First-principles data

monoclinic ZnSc3Ga3O10 (zinc scandium gallium oxide) (P2/m)
functional: DFT-r2SCAN
energy of formation: -2.8 eV per atom

HfSe5 (Cmcm), scheme: MBD-FI, parts: layers
functional: HSE06+TS (on r²SCAN+D4's structures)
exfoliation energy in HSE06+TS: 18.4 meV/Å²

tetragonal Mg27Cd8SiTe36 (P-4m2)
functional: HSEsol
calculated band gap with spin-orbit coupling: 1.38 eV
density: 4.28 g/cm³
energy above competing phases: 28 meV/atom

orthorhombic SrMgSiO4 (010) surface (Pnma)
functional: DFT-r2SCAN
surface energy: 1.1 J/m²